{"formula": "B7FeTa2", "sg": "R-3m", "xc": "r²SCAN", "ΔE_f [eV atom⁻¹]": -0.43}